With GGA-PBE, we obtain for VMo3Ge4Si4 (Imm2) an E_f of -0.27 eV/atom.
With LDA, we obtain for ordered Sn0.5Ge0.5N (Ima2) ((001) biaxial strain, ε = -2.25%) a calculated band-gap energy of 0.67 eV.
With GGA-PBEsol, we obtain for RuCu4Al10 (R-3m) ((0001) biaxial strain, ε = +1.6%) a mean atomic volume of 16.2 Å3/atom.
With r²SCAN+D3(BJ), we obtain for InGa3Se2S2 (P3m1) (under 6 GPa pressure) a mean electronic dielectric constant ε∞ of 7.527 and a n∞ (orientational average) of 2.744.